Calculated properties

r2SCAN predicts that Ca2CuIn (I4/mcm) has a magnetization M of 0.00 μB/atom. r2SCAN gives tetragonal BaMoAgP3 (P4/mmm) a magnetization M of 0.00 μB/atom. G₀W₀@r2SCAN gives LiZnP (F-43m) (start: r²SCAN) a smallest direct quasiparticle gap from G0W0 on top of r2SCAN of 2.68 eV and a difference between the direct and fundamental band gaps (G0W0 from r2SCAN) of 0.54 eV. HSE06 predicts that monoclinic NaAgCuAuS2 (P2/c) has a magnetization M of 0.00 μB/atom.